Simulation summary

Calculations on InAsTe3 (P21/m) with vdW-DF-cx yield a total magnetic moment per atom of 0.00 μB per atom.
With r2SCAN meta-GGA, we obtain for GaSBr7 (Pc) an E_f of -0.47 eV atom⁻¹.